First-principles data

HfAuIn (space group F-43m) was studied in DFT-PBE, where its calculated E_g (direct) equals 0.74 eV.
VPSe3 (space group R-3) was studied in r²SCAN+rVV10, where its V/N equals 22.3 Å³/atom.
Within DFT-PBE, orthorhombic Ti₂VSi₄Sb₂ (space group Cmcm, orthorhombic) is found to have a B_0 of 122 GPa.
monoclinic Ca₄LaPt₂ (space group C2/c, monoclinic) was studied in DFT-PBE, where its theoretical density equals 5.38 g/cm^3, its E_compound − E_competing phases equals -7 meV/atom, its cohesive energy per atom equals 3.99 eV/atom and its electronic density of states at the Fermi level N(E_F) equals 0.71 per eV per atom.